Simulation summary

r2SCAN+D3(BJ) run on In4Ga4SSe7 (space group P3m1), +0.75% biaxial strain in the (0001) plane finished: volume = 26.9 Å³/atom
r2SCAN run on Bi2SbTe2S (space group P-3m1) finished: lattice constant a = 4.636 Å, lattice constant c = 9.550 Å, density = 7.725 g/cm³, mean distance to the nearest neighbour = 3.069 Å
HSE06 run on Hf1 S1 Se1, 2D sheet finished: calculated smallest direct gap = 2.421 eV
SCAN run on A7 Sb, biaxially strained by +2% in the (0001) plane finished: energy relative to the unstrained cell = 7.869 meV/atom, mean in-plane stress, positive in tension = 2.056 GPa
PBE run on antifluorite Li2Se (space group Fm-3m), biaxially strained by +0.5% in the (110) plane finished: density = 2.826 g/cm³, mean distance to the nearest neighbour = 2.602 Å, shortest distance from Se to its first shell of neighbours = 2.602 Å, longest distance from Se to its first shell of neighbours = 2.612 Å, strain normal to the (110) plane = -0.227 %; vs measured: unstrained Li2Se (fluorite, Fm-3m): density 2.83 g/cm³ (X-ray)
PBEsol run on Hf1 N6 Zr5 (space group C2/m) finished: density of states within about 0.4 eV of the Fermi level = 0.319 states/eV per atom
LDA run on C2 Hf5 N3 (space group R-3m), biaxially strained by -3% in the (0001) plane finished: calculated band gap = 0.00 eV
CHGNet 0.3.0 (machine-learned potential) run on Mo1 Si6 W2 (space group C222), (001) biaxial strain, ε_∥ = +3%, ε_⊥ = 0 finished: lowest optical phonon at the zone centre (negative if imaginary) = 31.22 cm⁻¹
Tersoff (force field) run on Ge3 Si1 (space group P3m1), biaxially strained by +0.75% in the (0001) plane finished: volume = 22.2 Å³/atom
revTPSS run on Cd5 Se1 Te4 (space group I4/mmm), 1 GPa finished: density of states within about 0.2 eV of the Fermi level = 0.395 states/eV per atom
HSE06@PBE run on Cl2 Pb1, 2D sheet finished: electron affinity = 3.94 eV
r2SCAN+D3(BJ) run on H (space group Cmmm), sheared by +1.5% between the [010] and [100] axes finished: energy relative to the unstrained cell = 0.017 meV/atom, shear stress = 0.020 GPa
GFN1-xTB (tight binding) run on Se2 W1, 2D sheet (remark: without LO-TO splitting) finished: highest zone-center phonon frequency = 310 cm-1
r2SCAN run on Ba1 O6 Sr1 Ti2 (space group P4/mmm) (remark: doubtful: it includes the strain energy of another functional's geometry) finished: formation energy = -3.44 eV/atom
PBEsol run on Ge1 S4 Sn1 (space group I-4), +0.8% uniaxial deformation along [100] finished: calculated band gap = 2.01 eV
LAK run on Ge1 O8 Si1 Sn2 (space group Pmmm) finished: hole mass (harmonic mean over directions) = 1.483 m_e
PBEsol run on Co1 Ir1 Ru2 Si8 (space group R3m), 3 GPa finished: change in volume = -1.559 %
PBEsol run on Ag1 Cl3 Li1 (space group R3c) (remark: doubtful: it includes the strain energy of another functional's geometry) finished: formation energy = -0.96 eV/atom
PBE run on SnGeSi4 (space group P3m1), -0.75% uniaxial strain along [1-100] finished: mean transverse strain = 0.151 %
r2SCAN run on S1 Se1 Zr1, 2D sheet, biaxially strained in plane by +1% (remark: doubtful) finished: electron affinity = 5.18 eV
PBEsol run on BaPbTi2O6 (space group P4/mmm) finished: volume = 12.3 Å³/atom
SevenNet-0+D3(BJ) (machine-learned potential) run on KScTi2O6 (space group Amm2) finished: formation energy = -2.99 eV/atom
LDA run on HFeSe2 (space group Pnnm), +4.5% biaxial strain in the (100) plane finished: longest distance from Se to its first shell of neighbours = 1.705 Å, strain normal to the (100) plane = -4.212 %
SevenNet-0 (machine-learned potential) run on ScInO3 (space group R32) (remark: without LO-TO splitting) finished: highest zone-center phonon frequency = 586 cm-1
PBE+D4 run on Ca1 Cd1 I4 (space group P2/m) finished: lowest optical phonon at the zone centre (negative if imaginary) = 40.74 cm⁻¹
r2SCAN+rVV10 run on Cd4 S2 Se1 Te1 (space group Pm) finished: density = 6.416 g/cm³, mean distance to the nearest neighbour = 2.679 Å, lattice constant a = 3.946 Å, lattice constant b = 3.945 Å, lattice constant c = 11.98 Å, β of the conventional cell = 90.00 °
PBE run on Al1 As2 Ga1 (space group P3m1), P3m1 site ordering, fraction of unlike pairs = 50% finished: energy relative to the P3m1 order with 33% unlike pairs = 0.630 meV/atom
PW91 run on RuNi (space group R-3m) (remark: doubtful: it includes the strain energy of another functional's geometry) finished: formation energy = 0.18 eV/atom
SevenNet-l3i5 (machine-learned potential) run on Ag1 Cl6 Rb2 Sc1 (space group P4/mmm), +2% uniaxial deformation along [110] finished: energy relative to the unstrained cell = 0.817 meV/atom, uniaxial stress, positive in tension = 0.431 GPa
PBE+D3(BJ) run on LiHO (space group Pmc21) finished: mean electron effective mass = 0.55 m_e
PBE run on O6 Pb1 Sn1 Ti2 (space group Fm-3m) finished: volume = 12.4 Å³/atom
rev-vdW-DF2 run on Pb2 Se1 Te1 (space group P4/mmm) finished: shear modulus (Hill average) = 26.53 GPa, Young's modulus (Hill average) = 66.56 GPa, elastic constant C11 = 79.72 GPa, elastic constant C12 = 49.10 GPa, elastic constant C13 = 6.62 GPa, elastic constant C33 = 122.1 GPa